DFT results

HSE06 at r2SCAN's lattice run on zinc blende BN, vacancy-silicon pair (VB–SiB), q = 0, point group Cs finished: average Si–N bond length over 2 bonds to the defect Si = 1.660 Å
PBEsol at r2SCAN's lattice run on AlN, silicon-calcium pair (SiAl–CaAl), q = +1, point group C1 finished: average Si–N bond length over 2 bonds to the defect Si = 1.749 Å